DFT results

When Ti substituting for Hf in O-Al-Hf glass (25 at.% Al and 12.5 at.% Hf, balance O) (mean across sites) is calculated with HSE06 hybrid DFT (remark: this method missed its lab check; a learned potential made the glass; only 3 of 6 sites gave a value; often inside a band), the unrelaxed charge transition level from E_VBM, -1 → -2 in the -1 geometry is 6.36 eV and the unrelaxed charge transition level, energy below E_CBM, -1 → -2 in the -1 geometry is -0.49 eV.
When amorphous Si71Ca29 oxide is calculated with r²SCAN+rVV10 (remark: a learned potential made the glass), the Cahill–Pohl κ_min at 300 K is 0.99 W/m·K, the high-temperature k_min from the Cahill model is 1.1 W/m·K, the speed of sound (longitudinal) is 5.49 km s⁻¹ and the transverse sound velocity is 3.15 km s⁻¹.
When Sb-Se-Te glass (30 at.% Se and 10 at.% Te, balance Sb) is calculated with r²SCAN+rVV10 (remark: a learned potential made the glass; its conductivities tend to be high), the Cahill–Pohl κ_min at 300 K is 0.29 W/m·K, the high-temperature k_min from the Cahill model is 0.29 W/m·K, the speed of sound (longitudinal) is 2.47 km s⁻¹ and the transverse sound velocity is 1.36 km s⁻¹.
When Ta₀.₅₄Si₀.₃₄Ti₀.₁₂O₂.₂₇ glass is calculated with r²SCAN+rVV10 (remark: a learned potential made the glass), the dens. is 5.417 g/cm3, the Young modulus is 83.623 GPa, the average number of nearest neighbors per cation is 4.918, the mean bond length ⟨d⟩ is 1.841 Å and the energy of formation ΔEf is -3.014 eV/atom.